Within r2SCAN+rVV10, a surface W atom (bonded to 10 W, and to C and O of the adsorbate; 0.1 Å above the adsorbate-free surface's top heavy atom; one of 2 alike) beside the adsorbed product of the step CoCp(CO)2 → Co(C5H5)(CO)* + CO* on bare W(110) (coverage 0.88 per nm²) (remark: the product may have lower forms) is found to have a min. W-W bond distance of 2.69 Å, a maximum W–W bond length of 3.17 Å, a W–C bond length to the adsorbate of 2.21 Å and a W–O bond length to the adsorbate of 2.23 Å.